DFT results

According to the study of doping limits (r2SCAN, against HSE06's band edges), MgCd2O3 [Immm] has an E_pin(p-type) − E_VBM of 0.56 eV and an n-type doping limit below the CBM of -0.94 eV.
At the the study of doping limits (r2SCAN+rVV10, against HSE06's band edges) level, Li₂ZnSe₂ [Pmm2, #25] shows an E_pin(p-type) − E_VBM of 0.83 eV, an n-type doping limit below the CBM of 0.92 eV and a lesser of the p-type doping limit above EV and the n-type doping limit below EC of 0.83 eV.
According to the study of doping limits (r2SCAN, against HSE06's band edges), Ca₁₂Al₁₄O₃₃ (C12A7) [I-4, #82] has an E_pin(p-type) − E_VBM of 1.19 eV.
According to the study of doping limits (r2SCAN, against HSE06's band edges), Ba₃Zr₂TiO₉ [P-3m1, #164] has an E_pin(p-type) − E_VBM of 0.97 eV and an n-type doping limit below the CBM of -0.69 eV.
According to the study of doping limits (r2SCAN+rVV10, against HSE06's band edges), Nd4PoTe5 [Pmc21] has an E_pin(p-type) − E_VBM of -0.24 eV and an n-type doping limit below the CBM of -1.30 eV.
At the the study of doping limits (r2SCAN+rVV10, against HSE06's band edges) level, Bi₂Ti₅O₁₃ [P-1, #2] shows an E_pin(p-type) − E_VBM of 1.56 eV and an n-type doping limit below the CBM of 0.39 eV.
At the the study of doping limits (r2SCAN, against HSE06's band edges) level, ZnGaZrN3 [P63mc] shows an E_pin(p-type) − E_VBM of 1.48 eV, an n-type doping limit below the CBM of 0.65 eV and a lesser of the p-type doping limit above EV and the n-type doping limit below EC of 0.65 eV.
At the the study of doping limits (r2SCAN, against HSE06's band edges) level, Cs₃In(O₂)₃ [R32, #155] shows an E_pin(p-type) − E_VBM of 2.93 eV.
According to the study of doping limits (r2SCAN+rVV10, against HSE06's band edges), BaTiSe₃ (barium titanium selenide) [Pnma, #62] has an E_pin(p-type) − E_VBM of -0.20 eV and an n-type doping limit below the CBM of -0.19 eV.
According to the study of doping limits (r2SCAN, against HSE06's band edges), Ir₂Si₂O₇ [C2/m, #12] has an E_pin(p-type) − E_VBM of -0.46 eV and an n-type doping limit below the CBM of 1.41 eV.
According to the study of doping limits (r2SCAN, against HSE06's band edges), Ca₃₉RuO₄₀ [P4/m, #83] has an E_pin(p-type) − E_VBM of -0.69 eV and an n-type doping limit below the CBM of 2.79 eV.
At the the study of doping limits (r2SCAN, against HSE06's band edges) level, Sr₂SnSe₃ [P-3m1, #164] shows an E_pin(p-type) − E_VBM of 0.22 eV, an n-type doping limit below the CBM of 0.69 eV and a higher of the two doping limits, each measured into the gap from its band edge of 0.69 eV.
At the the study of doping limits (r2SCAN, against HSE06's band edges) level, La₂ZnO₄ [I4/mmm, #139] shows an E_pin(p-type) − E_VBM of 0.36 eV and an n-type doping limit below the CBM of 0.20 eV.
According to the study of doping limits (r2SCAN+rVV10, against HSE06's band edges), ordered Hg₀.₅Cd₀.₅Te [R3m, #160] has an E_pin(p-type) − E_VBM of -0.24 eV and an n-type doping limit below the CBM of -0.44 eV.
According to the study of doping limits (r2SCAN, against HSE06's band edges), orthorhombic Pr₂SiO₄Te has an E_pin(p-type) − E_VBM of -0.08 eV and an n-type doping limit below the CBM of 0.43 eV.
At the the study of doping limits (r2SCAN+rVV10, against HSE06's band edges) level, SnGeSeS [Pmc2₁, #26] shows an E_pin(p-type) − E_VBM of -0.18 eV and an n-type doping limit below the CBM of 0.42 eV.
According to the study of doping limits (r2SCAN+rVV10, against HSE06's band edges), PrOI (praseodymium oxyiodide) [P4/nmm, #129] has an E_pin(p-type) − E_VBM of -0.23 eV and an n-type doping limit below the CBM of -0.45 eV.
According to the study of doping limits (r2SCAN, against HSE06's band edges), half-Heusler TaRuSb has an E_pin(p-type) − E_VBM of -0.09 eV and an n-type doping limit below the CBM of -0.17 eV.
At the the study of doping limits (r2SCAN+rVV10, against HSE06's band edges) level, Ac₃Sb₂N [Pnma, #62] shows an E_pin(p-type) − E_VBM of -0.13 eV and an n-type doping limit below the CBM of -1.18 eV.
According to the study of doping limits (r2SCAN, against HSE06's band edges), CaGeO3 perovskite [Pnma] has an E_pin(p-type) − E_VBM of 1.07 eV and an n-type doping limit below the CBM of -0.23 eV.
At the the study of doping limits (r2SCAN+rVV10, against HSE06's band edges) level, Al₃SbTe₃ [P2₁, #4] shows an E_pin(p-type) − E_VBM of 0.37 eV, an n-type doping limit below the CBM of 0.64 eV and a lesser of the p-type doping limit above EV and the n-type doping limit below EC of 0.37 eV.
At the the study of doping limits (r2SCAN+rVV10, against HSE06's band edges) level, TlInP₂ [I-42d, #122] shows an E_pin(p-type) − E_VBM of -0.03 eV and an n-type doping limit below the CBM of -1.10 eV.
At the the study of doping limits (r2SCAN, against HSE06's band edges) level, SmBN₂ [R-3c, #167] shows an E_pin(p-type) − E_VBM of 0.68 eV and an n-type doping limit below the CBM of -0.15 eV.
At the the study of doping limits (r2SCAN+rVV10, against HSE06's band edges) level, Mg3HgSe4 [I-42m] shows an E_pin(p-type) − E_VBM of 0.37 eV, an n-type doping limit below the CBM of 0.02 eV and a lesser of the p-type doping limit above EV and the n-type doping limit below EC of 0.02 eV.
At the the study of doping limits (r2SCAN, against HSE06's band edges) level, Sr2Be2O3Te [P-6] shows an E_pin(p-type) − E_VBM of -0.10 eV.
At the the study of doping limits (r2SCAN, against HSE06's band edges) level, CeTh₃O₈ [Pm-3m, #221] shows an E_pin(p-type) − E_VBM of 1.25 eV and an n-type doping limit below the CBM of -0.77 eV.
According to the study of doping limits (r2SCAN, against HSE06's band edges), double perovskite lanthanum zinc titanate has an E_pin(p-type) − E_VBM of 1.59 eV and an n-type doping limit below the CBM of 1.19 eV.
At the the study of doping limits (r2SCAN, against HSE06's band edges) level, Cs2MgO2 [Ibam] shows an E_pin(p-type) − E_VBM of 0.03 eV.
At the the study of doping limits (r2SCAN, against HSE06's band edges) level, ZnMoN₂ [P6₃mc, #186] shows an E_pin(p-type) − E_VBM of -1.50 eV and an n-type doping limit below the CBM of 0.56 eV.
At the the study of doping limits (r2SCAN, against HSE06's band edges) level, Cu₅Ga₂Al₃O₁₀ [C2/m, #12] shows an E_pin(p-type) − E_VBM of -0.75 eV and an n-type doping limit below the CBM of 1.29 eV.
At the the study of doping limits (r2SCAN, against HSE06's band edges) level, zinc blende beryllium selenide shows an E_pin(p-type) − E_VBM of -0.69 eV and an n-type doping limit below the CBM of 0.39 eV.
At the the study of doping limits (r2SCAN, against HSE06's band edges) level, SrCu₂GeS₄ [I-42m, #121] shows an E_pin(p-type) − E_VBM of -0.50 eV and an n-type doping limit below the CBM of 1.40 eV.